Ruddlesden-Popper Ca2HfO4, (001) film at +2% biaxial strain, space group Pbca, the ideal Ruddlesden-Popper cell's axes a ≤ b | DFT (LDA) (remark: the same calculation in r2SCAN+rVV10 missed its lab check; r2SCAN+rVV10 missed a lab check of how strain shifts anatase's soft mode) | soft-mode frequency ωs in the a direction: 223 cm-1 | wavenumber of the soft transverse optical phonon polarised along b: 223 cm-1 | soft-mode frequency along the c axis: 179 cm-1 | a-axis soft-mode contribution normalized to the a-axis ionic dielectric constant: 0.15 | relative weight of the soft mode in the phonon part of the permittivity (E ∥ b): 0.15 | soft-mode share of the c-axis lattice permittivity: 0.20
rutile TiO2 with 2 Al for Ti and 1 O vacancy in 16 formula units, lowest arrangement found, (101) film strained 50% of the way to the lattice of RuO2, space group P1, the ideal rutile cell's axes | r2SCAN+rVV10 (remark: this method missed its lab check; the rutile cell can't hold a distortion that may lower it; for one orientation of the dopants; the cell is polar, so this may be a frozen ferroelectric's response; r2SCAN+rVV10 missed a lab check of how strain shifts anatase's soft mode; undoped rutile TiO2 comes out much too soft) | soft-mode frequency ωs in the a direction: 85 cm-1 | wavenumber of the soft transverse optical phonon polarised along b: 85 cm-1 | soft-mode frequency along the c axis: 46 cm-1 | a-axis soft-mode contribution normalized to the a-axis ionic dielectric constant: 0.41 | relative weight of the soft mode in the phonon part of the permittivity (E ∥ b): 0.38 | soft-mode share of the c-axis lattice permittivity: 0.72
Al-doped rutile TiO2 with 1 Al replacing Ti and 1 interstitial H per 8 formula units, (001) film at a biaxial strain of 0%, lowest-energy atomic arrangement found, space group P1, ideal rutile basis with a ≤ b | r2SCAN+rVV10 (remark: this method missed its lab check; r2SCAN+rVV10 missed a lab check of how strain shifts anatase's soft mode; undoped rutile TiO2 comes out much too soft) | soft-mode frequency ωs in the a direction: 128 cm-1 | wavenumber of the soft transverse optical phonon polarised along b: 102 cm-1 | soft-mode frequency along the c axis: 109 cm-1 | a-axis soft-mode contribution normalized to the a-axis ionic dielectric constant: 0.16 | relative weight of the soft mode in the phonon part of the permittivity (E ∥ b): 0.22 | soft-mode share of the c-axis lattice permittivity: 0.26
(001)-oriented TiO2/ZrO2 superlattice in the rutile structure, 3 and 1 cation planes in turn, stress-free, space group Imma, the ideal rutile cell's axes a ≤ b | DFT (LDA) (remark: the same calculation in r2SCAN+rVV10 missed its lab check; undoped rutile TiO2 comes out much too soft) | soft-mode frequency ωs in the a direction: 185 cm-1 | wavenumber of the soft transverse optical phonon polarised along b: 185 cm-1 | soft-mode frequency along the c axis: 75 cm-1 | a-axis soft-mode contribution normalized to the a-axis ionic dielectric constant: 0.59 | relative weight of the soft mode in the phonon part of the permittivity (E ∥ b): 0.59 | soft-mode share of the c-axis lattice permittivity: 0.59
periodically repeated stack of (001)-oriented TiO2 and HfO2 layers on a common anatase lattice, 3/1 cation-layer repeat, stress σ = 0, SG P-421m, ideal anatase axes, a ≤ b | DFT (LDA) (remark: the same calculation in r2SCAN+rVV10 missed its lab check; functionals disagree on whether it's polar) | soft-mode frequency ωs in the a direction: 18 cm-1 | wavenumber of the soft transverse optical phonon polarised along b: 18 cm-1 | soft-mode frequency along the c axis: 340 cm-1 | a-axis soft-mode contribution normalized to the a-axis ionic dielectric constant: 0.89 | relative weight of the soft mode in the phonon part of the permittivity (E ∥ b): 0.89 | soft-mode share of the c-axis lattice permittivity: 0.31
anatase cell of 8 TiO2 units with 1 Y and 1 V occupying Ti positions, lowest arrangement found, stress-free, space group Cmm2, the ideal anatase cell's axes a ≤ b | DFT (LDA) (remark: the same calculation in r2SCAN+rVV10 missed its lab check; functionals give different space groups; the cell is polar, so this may be a frozen ferroelectric's response) | soft-mode frequency ωs in the a direction: 65 cm-1 | wavenumber of the soft transverse optical phonon polarised along b: 243 cm-1 | soft-mode frequency along the c axis: 188 cm-1 | a-axis soft-mode contribution normalized to the a-axis ionic dielectric constant: 0.42 | relative weight of the soft mode in the phonon part of the permittivity (E ∥ b): 0.43 | soft-mode share of the c-axis lattice permittivity: 0.26
Ruddlesden-Popper Sr2TiO4 with Sr-site Pb substitution (x = 2/4 per formula unit), lowest arrangement found, stress-free, space group P-1, the ideal Ruddlesden-Popper cell's axes a ≤ b | DFT (LDA) (remark: the same calculation in r2SCAN+rVV10 missed its lab check) | soft-mode frequency ωs in the a direction: 97 cm-1 | wavenumber of the soft transverse optical phonon polarised along b: 147 cm-1 | soft-mode frequency along the c axis: 206 cm-1 | a-axis soft-mode contribution normalized to the a-axis ionic dielectric constant: 0.11 | relative weight of the soft mode in the phonon part of the permittivity (E ∥ b): 0.22 | soft-mode share of the c-axis lattice permittivity: 0.26
rutile TiO2 with 2 Ti replaced by Sc and 1 oxygen vacancy in a supercell of 8 formula units, coherent epitaxial (101) film on SnO2, most stable of the arrangements tested, P1 structure, in the ideal rutile frame | DFT-PBEsol (remark: the same calculation in r2SCAN+rVV10 missed its lab check; r2SCAN+rVV10 missed a lab check of how strain shifts anatase's soft mode; undoped rutile TiO2 comes out much too soft) | soft-mode frequency ωs in the a direction: 70 cm-1 | wavenumber of the soft transverse optical phonon polarised along b: 70 cm-1 | soft-mode frequency along the c axis: 242 cm-1 | a-axis soft-mode contribution normalized to the a-axis ionic dielectric constant: 0.24 | relative weight of the soft mode in the phonon part of the permittivity (E ∥ b): 0.24 | soft-mode share of the c-axis lattice permittivity: 0.35
periodic (111) heterostructure of alternating SrTiO3 and LaAlO3 perovskite layers, alternating 1 and 1 cation layers, zero stress, space group I-4, pseudocubic axes with a ≤ b ≤ c | r2SCAN+rVV10 (remark: this method missed its lab check; its symmetry isn't settled; omits the quantum motion that keeps real SrTiO3 non-polar) | soft-mode frequency ωs in the a direction: 14 cm-1 | wavenumber of the soft transverse optical phonon polarised along b: 14 cm-1 | soft-mode frequency along the c axis: 143 cm-1 | a-axis soft-mode contribution normalized to the a-axis ionic dielectric constant: 0.71 | relative weight of the soft mode in the phonon part of the permittivity (E ∥ b): 0.71 | soft-mode share of the c-axis lattice permittivity: 0.26
(Ga, H) co-doped anatase TiO2 (1 Ga_Ti + 1 H_i in 16 f.u.), most stable arrangement identified, P1 cell fully relaxed at 0 GPa, ideal anatase axis convention with a ≤ b | DFT-PBEsol (remark: the same calculation in r2SCAN+rVV10 missed its lab check) | soft-mode frequency ωs in the a direction: 132 cm-1 | wavenumber of the soft transverse optical phonon polarised along b: 235 cm-1 | soft-mode frequency along the c axis: 312 cm-1 | a-axis soft-mode contribution normalized to the a-axis ionic dielectric constant: 0.11 | relative weight of the soft mode in the phonon part of the permittivity (E ∥ b): 0.45 | soft-mode share of the c-axis lattice permittivity: 0.12
perovskite-type BaZrO3 in which calcium replaces 2 of the barium atoms in 8 formula units, single SQS, fully relaxed, space group Pmm2, pseudocubic a ≤ b ≤ c | r2SCAN+rVV10 (remark: this method missed its lab check; the perovskite cell's tilts and polarity may come from its cation order; the cell is polar, so this may be a frozen ferroelectric's response) | soft-mode frequency ωs in the a direction: 63 cm-1 | wavenumber of the soft transverse optical phonon polarised along b: 141 cm-1 | soft-mode frequency along the c axis: 73 cm-1 | a-axis soft-mode contribution normalized to the a-axis ionic dielectric constant: 0.30 | relative weight of the soft mode in the phonon part of the permittivity (E ∥ b): 0.24 | soft-mode share of the c-axis lattice permittivity: 0.13
Hf-substituted rutile TiO2 (1 Hf_Ti per 8-f.u. cell), pseudomorphic (101) film on MoO2, P1 symmetry, referred to the ideal rutile axes | DFT-PBEsol (remark: the same calculation in r2SCAN+rVV10 missed its lab check; for one orientation of the dopants; the cell is polar, so this may be a frozen ferroelectric's response; r2SCAN+rVV10 missed a lab check of how strain shifts anatase's soft mode; undoped rutile TiO2 comes out much too soft) | soft-mode frequency ωs in the a direction: 54 cm-1 | wavenumber of the soft transverse optical phonon polarised along b: 54 cm-1 | soft-mode frequency along the c axis: 88 cm-1 | a-axis soft-mode contribution normalized to the a-axis ionic dielectric constant: 0.13 | relative weight of the soft mode in the phonon part of the permittivity (E ∥ b): 0.19 | soft-mode share of the c-axis lattice permittivity: 0.35
anatase-phase TiO2 with 2 Bi substituted for Ti and 1 O atom removed in a cell of 16 formula units, lowest-energy configuration in the search, zero-stress geometry, symmetry P-1, a ≤ b along the parent anatase axes | DFT (LDA) (remark: the same calculation in r2SCAN+rVV10 missed its lab check; the anatase cell is partly reconstructed) | soft-mode frequency ωs in the a direction: 251 cm-1 | wavenumber of the soft transverse optical phonon polarised along b: 198 cm-1 | soft-mode frequency along the c axis: 22 cm-1 | a-axis soft-mode contribution normalized to the a-axis ionic dielectric constant: 0.19 | relative weight of the soft mode in the phonon part of the permittivity (E ∥ b): 0.18 | soft-mode share of the c-axis lattice permittivity: 0.16
rutile TiO2 with 2 Y for Ti and 1 O vacancy in 12 formula units, lowest arrangement found, stress-free, space group P1, the ideal rutile cell's axes a ≤ b | r2SCAN+rVV10 (remark: this method missed its lab check; the rutile cell can't hold a distortion that may lower it; functionals disagree on whether it's polar; the soft mode is very sensitive to the pseudopotentials; the cell is polar, so this may be a frozen ferroelectric's response; undoped rutile TiO2 comes out much too soft) | soft-mode frequency ωs in the a direction: 76 cm-1 | wavenumber of the soft transverse optical phonon polarised along b: 37 cm-1 | soft-mode frequency along the c axis: 233 cm-1 | a-axis soft-mode contribution normalized to the a-axis ionic dielectric constant: 0.13 | relative weight of the soft mode in the phonon part of the permittivity (E ∥ b): 0.15 | soft-mode share of the c-axis lattice permittivity: 0.10
Si-substituted rutile TiO2 (1 Si_Ti per 8-f.u. cell), C2/m film in (001) orientation, epitaxial strain η = -2%, ideal rutile axes labeled so that a ≤ b | DFT-PBEsol (remark: the same calculation in r2SCAN+rVV10 missed its lab check; r2SCAN+rVV10 missed a lab check of how strain shifts anatase's soft mode; undoped rutile TiO2 comes out much too soft) | soft-mode frequency ωs in the a direction: 68 cm-1 | wavenumber of the soft transverse optical phonon polarised along b: 68 cm-1 | soft-mode frequency along the c axis: 119 cm-1 | a-axis soft-mode contribution normalized to the a-axis ionic dielectric constant: 0.12 | relative weight of the soft mode in the phonon part of the permittivity (E ∥ b): 0.12 | soft-mode share of the c-axis lattice permittivity: 0.27
rutile TiO2 with 2 Ti replaced by Al and 1 oxygen vacancy in a supercell of 8 formula units, most energetically favorable configuration examined, (001) film with 0% biaxial misfit strain, symmetry Cm, ideal rutile parent-cell axes a ≤ b | r2SCAN+rVV10 (remark: this method missed its lab check; r2SCAN+rVV10 missed a lab check of how strain shifts anatase's soft mode; undoped rutile TiO2 comes out much too soft) | soft-mode frequency ωs in the a direction: 275 cm-1 | wavenumber of the soft transverse optical phonon polarised along b: 275 cm-1 | soft-mode frequency along the c axis: 131 cm-1 | a-axis soft-mode contribution normalized to the a-axis ionic dielectric constant: 0.15 | relative weight of the soft mode in the phonon part of the permittivity (E ∥ b): 0.15 | soft-mode share of the c-axis lattice permittivity: 0.22